Computed values

an isolated pair of neutral Mg and Pd atoms (lowest electronic state found) was studied in scalar-relativistic r2SCAN, where its HOMO energy at 0.5 Å equals -5.26 eV, its HOMO energy at 0.6 Å equals -5.69 eV, its HOMO energy at 0.7 Å equals -5.56 eV, its HOMO energy at 0.8 Å equals -4.61 eV, its HOMO energy at 0.9 Å equals -4.08 eV and its HOMO energy at 1 Å equals -3.43 eV.
Within scalar-relativistic r2SCAN, a neutral Ge atom interacting with a neutral Ru atom in vacuum (lowest electronic state identified) is found to have a HOMO energy at 1.3 Å of -3.80 eV, a HOMO energy at 1.4 Å of -3.58 eV, a HOMO energy at 1.5 Å of -4.17 eV, a HOMO energy at 1.6 Å of -4.31 eV, a HOMO energy at 1.8 Å of -4.54 eV and a HOMO energy at 2 Å of -4.44 eV.